Calculated properties

When YVO4 (space group I41/amd) (on the r2SCAN structure) is calculated with r2SCAN with independent particles and G0W0's gap, the electronic part of the relative permittivity (εel) is 3.95.